First-principles data

compound	symmetry	functional	bulk modulus [GPa]
InTi₅N₄	P6₃/mmc	r²SCAN	213
Hg₃Te₂S	Imm2	r2SCAN+rVV10	48
Sr3Al2N4	Pnna	r²SCAN	94
ZnNi₄O₅	C2/m	r²SCAN	212
Bi2AsS2	P-1	r2SCAN+D4	21
MnIr₄	I4/m	r²SCAN	298
Sc2Co3Si	P63/mmc	r²SCAN	137
NbSn	P6₃/mmc	r²SCAN	113